Simulation summary

Q: What does binary-encounter-Bethe (BEB) theory on G0W0 levels//ωB97X-D3(BJ) give for gaseous TaO(NH2)3 (name: triamidooxotantalum) (remark: not checked against measurements)?
A: The total electron-impact ionization cross section at 70 eV is 15.1 Å², the total electron-impact ionization cross section at 100 eV is 14.9 Å², the total electron-impact ionization cross section at 200 eV is 12.1 Å², the total electron-impact ionization cross section at 500 eV is 7.25 Å² and the total electron-impact ionization cross section at 1000 eV is 4.43 Å².

Task: estimate the harmonic transition-state theory on r²SCAN+rVV10//rev-vdW-DF2 result for the reaction SiF2* → SiF* + F* on Si-terminated HfSi(210) (axes b < c < a) (remark: the same calculation in rev-vdW-DF2 missed its lab check on barriers).
Answer: log10 of the forward rate constant in s⁻¹ (200 °C) 9.6, log10 of the forward rate constant in s⁻¹ (300 °C) 10.1, log10 of the forward rate constant in s⁻¹ (400 °C) 10.6, log10 of the backward rate constant in s⁻¹ (300 °C, per site at unit coverages) 10.9 and log10 of the reaction probability per collision from the gas (300 °C) 0.0

Q: What does TASK on r²SCAN geometries give for Cd-doped AlP (F-43m, 7.6×10²⁰ cm⁻³, 3.12% of Al sites substituted) (periodic dopants in the neutral charge state, lattice vectors of the r2SCAN-relaxed undoped host, spin-orbit effects omitted) (remark: the same calculation in HSE06 missed its lab check)?
A: The theoretical change in the band gap (undoped host with as many holes in jellium) is 0.030 eV, the optical effective mass (undoped host with as many holes in jellium) is 0.633 m_e and the unscreened plasma energy (undoped host with as many holes in jellium) is 1.29 eV.

Task: estimate the r²SCAN+rVV10 result for a free-standing (100)-oriented film of polar orthorhombic HfO2 (Pmn21, 8 cation layers thick) (2 adsorbed H2O per face per 39 Å² surface unit cell, indices based on a 3.4 × 5.1 × 3.8 Å unit cell) (remark: not checked against measurements).
Answer: mean bond length in cation layer 1 (counted from the surface, mean of both faces) 2.077 Å, mean bond length in cation layer 2 (counted from the surface, mean of both faces) 2.131 Å, mean bond length in cation layer 3 (counted from the surface, mean of both faces) 2.131 Å and mean bond length in cation layer 4 (counted from the surface, mean of both faces) 2.128 Å

Q: What does DFT-r2SCAN give for Fe on Ga's site at the Ga core of the perfect 60° dislocation in GaAs (F-43m, No. 216) (Burgers vector 1/2⟨110⟩, line along ⟨110⟩, glide plane (111), core structure: glide set, with a 5/7 ring and a single period, one defect per 16.0 Å of line) (remark: not checked against measurements; includes the potential of a charged line, which depends on the cell)?
A: The transition level above the bulk valence band (0/-1, at the core) is 0.27 eV.

Q: What does r²SCAN ΔSCF on HSE06 geometries give for a Zr atom (bonded to 7 O at 2.03 to 2.60 Å; 2.4 Å from the defect's centre; 3.9 Å into the amorphous ZrO2 from the interface) at an O vacancy (charge 0; 4.1 Å into the amorphous ZrO2 from the interface) in a stack of a-ZrO2 on a-Al2O3 (remark: atoms' shifts narrowly missed their lab check; one small model of the interface; includes a wider rearrangement of the stack)?
A: The core-level Zr 3d binding-energy shift (relative to the same atom without the defect) is -1.38 eV.

Task: estimate the DFT-PBEsol result for interfacial Au at coincident Mo(001)/TiN(001) (one impurity atom per 0.79 nm², near-coincidence match of 8:9 surface cells, in-plane rotation 45°, misfit accommodated by straining TiN -0.7% and -0.7%) (remark: the same calculation in r2SCAN missed its lab check; an idealized interface, with no sites tried inside the TiN).
Answer: Rice-Wang change in the work of separation per solute atom (negative if embrittling) (solute on the TiN fracture surface) 2.55 eV

Task: estimate the ωB97X-D3(BJ) result for the ligand-exchange pathway from SiBr4 + AlI3 to SiBr3I + AlBrI2 in the gas phase.
Answer: Si-Br distance (reacting bond in the first reactant) 2.18 Å, Si-Br Mayer bond order (reacting bond in the first reactant) 1.26, Hirshfeld charge on the Si in the first reactant 0.25 e, Al-I distance (reacting bond in the second reactant) 2.43 Å, Al-I Mayer bond order (reacting bond in the second reactant) 1.29 and Hirshfeld charge on the Al in the second reactant 0.35 e

Q: What does r²SCAN+rVV10 give for the band of the C-C stretch of CH3 bonded to C (mixed with the C-C stretch of CH2 bonded to C and Si; one mode per cell) at the reacting site after the step O-H* + Si(nPr)Cl3 → O-Si(nPr)Cl2* + HCl on hydroxylated α-Al2O3(0001) with a bridging OH density of 15.3 nm⁻² (cell area 1.4 nm²) (remark: such values missed their lab check in r2SCAN+rVV10; the product may have lower forms)?
A: The harmonic wavenumber is 1049 cm-1 and the harmonic wavenumber with D in place of H is 863 cm-1.

Q: What does ωB97M-V/SMD//B3LYP-D4 give for the third transition state in the aqueous cleavage of the Ge-Ge bond of Ge(GeH3)(OH)F-GeH3 (a cluster model of germanium) by HF (3 further explicit waters, etchant at 1 mol/L, associative path; at this point: H transfer)?
A: The intrinsic atomic orbital charge on the central Ge is 1.44 e and the intrinsic atomic orbital charge on the leaving Ge is -0.19 e.

Q: What does PBEsol ΔSCF on r²SCAN+rVV10 geometries give for a C atom (in C11H20O2; bonded to 3 H and C; one of 6 alike) of reacted 2,2,6,6-tetramethyl-3,5-heptanedione (enol) (turned into C12H23O2 (with CH3 from the slab, on Si)) on a-SiO2 capped with 2.1 trimethylsiloxy and 2.1 OH groups per nm² (surface coverage 0.69 nm⁻²) (remark: its lab check passed, but had no case like this; one small patch, and a learned potential made the glass; the surface is metastable, as it has a lower form; other products may be lower)?
A: The core-level C 1s binding energy (from the vacuum level of the adsorbate-free surface, calibrated to one measured line) is 289.37 eV.

Q: What does HSE06-D3(BJ)//r²SCAN+rVV10 give for the etch step (*Si)2(*SiH)SiH + F2(g) → (*Si)(*SiH)SiHF + *SiF (F2 breaking the Si-Si back bond; doped with P; P in place of a subsurface Si, two bonds from the site) on Si(100)-(2×1):H with one H per dimer atom (1.18 nm² surface cell) (remark: not checked against measurements; a state is metallic, and so sensitive to the k-mesh; its electronic state is in doubt)?
A: The reaction energy (from the separated reactants to the product, at the best site found) is -6.67 eV.

Task: estimate the r²SCAN on HSE06 geometries result for a substitutional beryllium impurity at the zirconium site in monoclinic ZrO2 (charge -1, spin 1/2, about C1 symmetry, nucleus: Zr with 7 O at 2.04 to 2.27 Å, 2.27 Å from the atom with the most spin) (remark: this charge is never the stable one; the isotropic part lacks core polarization; in a test radical the isotropic part was over 25% off the all-electron value).
Answer: axial ⁹¹Zr hyperfine coupling b (A∥ = a + 2b) 0.52 MHz

Task: estimate the r²SCAN+rVV10 result for the band of the N-H stretch of hydrogen-bonded NH2 bonded to Hf and Si (the lower in wavenumber of 2 such; one mode per cell) at the reacting site before the step N-HfCl2(NH2)* + NH3 → N-HfCl(NH2)2* + HCl (earlier: HfCl4 binds at N-H and loses Cl as HCl, then NH3 replaces the grafted group's Cl with NH2, releasing HCl) on β-Si3N4(0001) with 6.0 NH2/nm² and 6.0 NH/nm² (cell area 1.5 nm²) (remark: such values missed their lab check in r2SCAN+rVV10; rough for a hydrogen-bonded group).
Answer: anharmonic wavenumber (Morse estimate) 3005 cm-1

Task: estimate the ωB97X-D3(BJ) result for the transition state of the gas-phase protolysis MoH2(EtCp)2 + HCl → MoH(EtCp)2Cl + H2 (singlet PES).
Answer: H-H distance (forming bond) 0.79 Å and H-H Mayer bond order (forming bond) 0.76

Q: What does rev-vdW-DF2//r²SCAN+rVV10 give for the reaction Zr* + 4 F* + 2 HI(g) → Zr vacancy + ZrF2I2(g) + 2 HF(g) at a top Zr atom (originally bonded to 6 F; already out on the surface, 6.4 Å from its lattice site) on fluorinated monoclinic ZrO2(-111), with 18.0 F per nm² (in a rebuilt form of the surface, 1.33 nm² cell) (remark: r2SCAN+rVV10 missed its lab check on which materials etch; the surface has many rebuilt forms, and lower ones may exist; the surface is metastable, as it has a lower form)?
A: The overall reaction energy per atom removed is 2.73 eV.